Calculated properties

formula  space group  case  lab value  theory  remark  result
Al  Fm-3m  -  a = 4.05 Å (fcc, 298 K, X-ray diffraction), density 2.7 g/cm³ (cast)  DFT (PBE)  -  a 4.042 Å; density 2.714 g/cm³; avg. NN distance rNN 2.858 Å; closest atom–atom distance 2.858 Å
MnTiAsSb  P3m1  -  -  MACE-MPA-0 (machine-learned potential)  -  incompressibility 67 GPa
ZrTi3Si8  Amm2  Al substituting for Si (next to 2 Si, 4 Ti and 2 Zr), 1 in 24  -  r2SCAN meta-GGA  -  substitution energy 0.2 eV
vacancy-ordered double perovskite Rb2SnCl6  Fm-3m  (111) surface, 17.5 Å film  -  rSCAN  doubtful: it includes the strain energy of another functional's geometry  surface formation energy 0.1 J m⁻²